r²SCAN predicts that LiMgPdSi (#216) has a magnetic moment of 0.00 μ_B/atom.